First-principles data

- CoGe2 (Cmce): r2SCAN magnetic moment 0.00 Bohr magnetons per atom
- Ta-Rh-Al compound TaRh4Al5 (P4/mmm): r2SCAN magnetic moment 0.00 Bohr magnetons per atom
- V-Rh compound VRh2 (Cmcm): r2SCAN magnetic moment 0.17 Bohr magnetons per atom
- B27 HfB: r2SCAN+rVV10 magnetic moment 0.00 Bohr magnetons per atom
- YZr4N4 (yttrium zirconium nitride) (C2/m): r2SCAN magnetic moment 0.00 Bohr magnetons per atom
- Hf5Ge3 (hafnium germanide) (P6_3/mcm): r2SCAN magnetic moment 0.00 Bohr magnetons per atom
- tsumoite (BiTe): r2SCAN+rVV10 magnetic moment 0.00 Bohr magnetons per atom
- CdIn2GeN4 (I-42m): r2SCAN magnetic moment 0.00 Bohr magnetons per atom